[r²SCAN+rVV10] In-doped polar orthorhombic HfO₂ (Pca2₁) with In on 6.25% of cation sites and charge-compensating vacancies on 1.56% of O sites, (111) thin film, in-plane biaxial strain -2%, one Hf₃₀In₂O₆₃ quasirandom supercell, homogeneous ferroelectric switching along the polar/spacer layer-exchange path (remark: this method missed its lab check; real films switch at far lower fields): intrinsic coercive field from the path's steepest slope (forward) = 11.6 MV/cm, intrinsic coercive field from the path's steepest slope (backward) = 9.7 MV/cm
[PBEsol] Ba/Ta co-substituted Pca2₁ ZrO₂ (Ba on 6.25% of cation sites, Ta on 12.5% of cation sites), fully relaxed, one Zr₂₆Ta₄Ba₂O₆₄ SQS, uniform shift-across (SA) switching path through Pbcm, O passing through the cation planes (remark: the same calculation in r2SCAN+rVV10 missed its lab check; real films switch at far lower fields): intrinsic coercive field from the path's steepest slope (forward) = 12.8 MV/cm, intrinsic coercive field from the path's steepest slope (backward) = 14.6 MV/cm
[r2SCAN] Al/P co-substituted Pca2₁ Hf₀.₅Zr₀.₅O₂ (Al on 3.12% of cation sites, P on 3.12% of cation sites), fully relaxed, one Hf₁₅Zr₁₅AlPO₆₄ SQS, uniform shift-across (SA) switching path through Pbcm, O passing through the cation planes (remark: the same calculation in r2SCAN+rVV10 missed its lab check; real films switch at far lower fields): intrinsic coercive field from the path's steepest slope (forward) = 29.5 MV/cm, intrinsic coercive field from the path's steepest slope (backward) = 27.5 MV/cm
[PBEsol] polar orthorhombic (Pca21) ZrO2 with Er on 6.25% of the cation sites and compensating vacancies on 1.56% of the O sites, (111) film at 0% biaxial strain, one quasi-random Zr30Er2O63 cell, uniform polarization reversal with the polar and spacer layers swapping roles (remark: the same calculation in r2SCAN+rVV10 missed its lab check; real films switch at far lower fields): intrinsic coercive field from the path's steepest slope (forward) = 7.8 MV/cm, intrinsic coercive field from the path's steepest slope (backward) = 5.9 MV/cm
[r2SCAN] Al-doped polar orthorhombic HfO₂ (Pca2₁) with Al on 12.5% of cation sites and charge-compensating vacancies on 3.12% of O sites, (111) film, -2% biaxial strain, Hf₂₈Al₄O₆₂ SQS cell, homogeneous polarization switching via Pbcm with O crossing the cation planes (remark: the same calculation in r2SCAN+rVV10 missed its lab check; a more distorted form of the stress-free polar phase is lower; real films switch at far lower fields): intrinsic coercive field from the path's steepest slope (forward) = 19.2 MV/cm, intrinsic coercive field from the path's steepest slope (backward) = 18.3 MV/cm
[r2SCAN] polar orthorhombic (Pca21) Hf0.5Zr0.5O2 with Al on 12.5% of the cation sites and Mo on 6.25% of the cation sites, stress-free, one quasi-random Hf13Zr13Al4Mo2O64 cell, uniform polarization reversal with oxygen crossing the cation planes, through Pbcm (remark: the same calculation in r2SCAN+rVV10 missed its lab check; real films switch at far lower fields): intrinsic coercive field from the path's steepest slope (forward) = 15.9 MV/cm, intrinsic coercive field from the path's steepest slope (backward) = 16.8 MV/cm
[LDA] Mg-doped polar orthorhombic Hf₀.₂₅Zr₀.₇₅O₂ (Pca2₁) with Mg on 3.12% of cation sites and charge-compensating vacancies on 1.56% of O sites, zero external stress, one special quasi-random Zr₂₄Hf₇MgO₆₃ cell, domain-wall-free switching with interchange of the spacer and polar layers (remark: the same calculation in r2SCAN+rVV10 missed its lab check; real films switch at far lower fields): intrinsic coercive field from the path's steepest slope (forward) = 9.6 MV/cm, intrinsic coercive field from the path's steepest slope (backward) = 7.9 MV/cm
[r2SCAN] HfO₂:(Sc,H) in the polar Pca2₁ phase, 6.25% cation-site Sc and 3.12% anion-site H, fully relaxed, one Hf₃₀Sc₂O₆₂H₂ SQS, uniform shift-across (SA) switching path through Pbcm, O passing through the cation planes (remark: the same calculation in r2SCAN+rVV10 missed its lab check; real films switch at far lower fields): intrinsic coercive field from the path's steepest slope (forward) = 17.7 MV/cm, intrinsic coercive field from the path's steepest slope (backward) = 17.7 MV/cm
[LDA] Nd-doped polar orthorhombic ZrO₂ (Pca2₁) with Nd on 6.25% of cation sites and charge-compensating vacancies on 1.56% of O sites, (001) film, 0% biaxial strain, Zr₃₀Nd₂O₆₃ SQS cell, homogeneous polarization switching via Pbcm with O crossing the cation planes (remark: the same calculation in r2SCAN+rVV10 missed its lab check; real films switch at far lower fields): intrinsic coercive field from the path's steepest slope (forward) = 15.4 MV/cm, intrinsic coercive field from the path's steepest slope (backward) = 14.8 MV/cm
[LDA] wurtzite ZnO doped with Y (12.5% of cation sites), charge-compensated by cation vacancies (6.25% of cation sites), zero stress, single Zn₃₉Y₆O₄₈ SQS, homogeneous polarization switching via the nonpolar h-BN-like phase (remark: the same calculation in r2SCAN+rVV10 missed its lab check; includes an atom's hop to another site; real films switch at far lower fields): intrinsic coercive field from the path's steepest slope (forward) = 16.8 MV/cm, intrinsic coercive field from the path's steepest slope (backward) = 13.3 MV/cm
[r²SCAN+rVV10] wurtzite AlN with Mg on 8.33% of the cation sites and Hf on 8.33% of the cation sites, (0001) film at 0% biaxial strain, one quasi-random Al40Mg4Hf4N48 cell, uniform polarization reversal through the layered hexagonal structure (remark: this method missed its lab check; real films switch at far lower fields): intrinsic coercive field from the path's steepest slope (forward) = 29.6 MV/cm, intrinsic coercive field from the path's steepest slope (backward) = 28.8 MV/cm
[r2SCAN] Y-doped polar orthorhombic Hf₀.₅Zr₀.₅O₂ (Pca2₁) with Y on 12.5% of cation sites and charge-compensating vacancies on 3.12% of O sites, (111) film, 0% biaxial strain, Hf₁₄Zr₁₄Y₄O₆₂ SQS cell, homogeneous polarization switching via Pbcm with O crossing the cation planes (remark: the same calculation in r2SCAN+rVV10 missed its lab check; real films switch at far lower fields): intrinsic coercive field from the path's steepest slope (forward) = 23.5 MV/cm, intrinsic coercive field from the path's steepest slope (backward) = 28.6 MV/cm